2H-MoTe₂, 2D sheet, 3-layer slab by HSE06@PBE => IP 4.8 eV [measured: MoTe2 (P63/mmc): ionisation energy 4.9 eV ((0001) face, photoemission)]
K2PdCl6 (Fm-3m), (111) surface, 11.5 Å film by PBE => IP 6.9 eV